First-principles data

C3Nb2TaW (space group R3m, No. 160), neutral tungsten-on-tantalum antisite (WTa), calculated in a cell of 28 atoms | LDA | DOS within ~0.4 eV of EF 0.440 states/eV per atom
Al4Ir5Mo (space group P4/mmm, No. 123), (101) slab, 5.7 Å slab | r²SCAN | surface energy per unit area 2.9 J/m2